r2SCAN meta-GGA run on Ca grain-boundary diffusion in fcc Rh along the Σ5 (310)[001] symmetric tilt boundary (remark: this method missed its lab check) finished: energy of the segregated solute minus that at its most stable site in bulk Rh = -1.76 eV
r2SCAN meta-GGA run on As hopping along the Rh/TiN coincidence interface (Rh(111) ∥ TiN(111), Ti-terminated), matched at 16:13 surface cells, rotated by 13.9°, TiN strained by -0.4% and -0.4% (remark: this method missed its lab check; an idealized interface) finished: energy of the segregated solute minus that at its most stable site in bulk Rh = -0.21 eV
DFT (PBEsol) run on interfacial diffusion of Hf at the Rh(111)/α-Al₂O₃(0001) coincidence interface with Al termination, matched at 3:1 surface cells, rotated by 30°, Al2O3 strained by -2.2% and -2.2% (remark: the same calculation in r2SCAN missed its lab check; an idealized interface; the cell's two interfaces act on each other across the thin layer) finished: energy of the segregated solute minus that at its most stable site in bulk Rh = -1.14 eV